Calculated properties

Q: What does LAK give for the (010) surface of PdSeS (P21/c) (5.8 Å film)?
A: The electron affinity (EA) is 4.62 eV.

Q: What does HSE06@PBE give for the SnNa4S4 (001) surface (#114) (3.5 Å thick)?
A: The electron affinity (EA) is 3.27 eV.

Q: What does PBE+D3 give for an atomically thin sheet of ordered SnS1.5Se0.5 (#8) (1-layer-thick film) (remark: doubtful)?
A: The electron affinity (EA) is 5.34 eV.

Q: What does PBE give for an atomically thin sheet of GaTlSSe (remark: doubtful)?
A: The electron affinity (EA) is 4.83 eV.

Experiment gives BN (cubic, F-43m) an electron affinity of -0.3 eV.
Task: estimate the vdW-DF-cx result for the zinc-blende BN (110) surface (12.7 Å thick).
Answer: electron affinity (EA) 4.26 eV

Task: estimate the HSE06 result for the FeSr2H6 (111) surface (#225) (17.2 Å thick) (remark: doubtful).
Answer: electron affinity (EA) 1.01 eV

Task: estimate the PBEsol result for the (11-20) surface of GaAl4P3Sb2 (R3m) (8.1 Å film).
Answer: electron affinity (EA) 4.32 eV

Task: estimate the PBEsol result for the SnGeSi (11-20) surface (#156) (hydrogen-terminated film, 8.3 Å thick).
Answer: electron affinity (EA) 3.51 eV

In the lab, SiO2 (amorphous) shows an electron affinity of 0.9 eV (298 K).
Task: estimate the PBE0@PBE result for the rutile-type SiO2 (100) surface (8.5 Å thick).
Answer: electron affinity (EA) 3.16 eV

Task: estimate the r2SCAN+D3(BJ) result for a sheet of Nb2S5 (Pmmn) (1 layer).
Answer: electron affinity (EA) 5.78 eV

Q: What does optB86b-vdW give for an atomically thin sheet of BiI3 (#162) (2 ML)?
A: The electron affinity (EA) is 4.15 eV.

Q: What does LDA give for the GaIn2N3 (100) surface (#36) (5.2 Å thick)?
A: The electron affinity (EA) is 4.99 eV.

Q: What does PBE give for a (010) surface slab of InI (thickness t ≈ 12 Å)?
A: The electron affinity (EA) is 3.00 eV.

Q: What does PBE0@PBE give for an atomically thin sheet of 1T-HfS2 (#164) (2 ML)?
A: The electron affinity (EA) is 4.51 eV.

Task: estimate the HSE06 result for an atomically thin sheet of Bi3SbTe6 (#8) (1-layer-thick film).
Answer: electron affinity (EA) 4.23 eV

Q: What does r²SCAN give for the AgLaOS (100) surface (#129) (8.2 Å thick)?
A: The electron affinity (EA) is 2.54 eV.

Q: What does vdW-DF-cx give for the ordered Si0.5Ge0.5 (100) surface (#51) (hydrogen-terminated film, 5.9 Å thick)?
A: The electron affinity (EA) is 3.13 eV.

Task: estimate the rSCAN result for a sheet of Al2TeSe (remark: doubtful).
Answer: electron affinity (EA) 3.61 eV

Q: What does PBEsol give for the LiNa5C6 (010) surface (#44) (6.1 Å thick)?
A: The electron affinity (EA) is 1.22 eV.

Task: estimate the PBE result for the AlBN2 (11-20) surface (#156) (4.3 Å thick).
Answer: electron affinity (EA) 3.35 eV

Q: What does HSEsol give for the ordered Ga0.5Al0.5N (11-20) surface (#160) (6.3 Å thick)?
A: The electron affinity (EA) is 3.34 eV.

Q: What does HSE06 give for the zinc-blende HgS (110) surface (4.2 Å thick)?
A: The electron affinity (EA) is 3.99 eV.

In experiments on Cu2O (cuprite, Pn-3m), the electron affinity is 3.3 eV (approximate).
Task: estimate the PBEsol result for the (111) surface of Cu2O (Pn-3m) (7.4 Å film).
Answer: electron affinity (EA) 4.31 eV

Task: estimate the SCAN result for the Al2GaPAs2 (010) surface (#44) (18.0 Å thick).
Answer: electron affinity (EA) 4.20 eV

Task: estimate the LDA result for a sheet of Janus PtSSe (P3m1) (1 layer) (remark: doubtful).
Answer: electron affinity (EA) 5.10 eV

Task: estimate the r²SCAN result for the Pb6S3SeTe2 (100) surface (#12) (6.6 Å thick).
Answer: electron affinity (EA) 4.33 eV

Task: estimate the WC result for the HgCd2Te3 (100) surface (#119) (4.7 Å thick).
Answer: electron affinity (EA) 3.84 eV

Q: What does r²SCAN give for a sheet of InGaS2 (remark: doubtful)?
A: The electron affinity (EA) is 4.44 eV.

Q: What does r2SCAN+rVV10 give for the (10-10) surface of MgS (P63mc) (7.0 Å film)?
A: The electron affinity (EA) is 3.67 eV.

Task: estimate the PBEsol result for an atomically thin sheet of TiAsCl (remark: doubtful).
Answer: electron affinity (EA) 4.40 eV

Q: What does PBEsol give for the Al4N3F3 (100) surface (#5) (16.4 Å thick)?
A: The electron affinity (EA) is 3.23 eV.

Task: estimate the PBE result for the CuPt-ordered In0.5Ga0.5P (11-20) surface (#160) (8.0 Å thick).
Answer: electron affinity (EA) 3.98 eV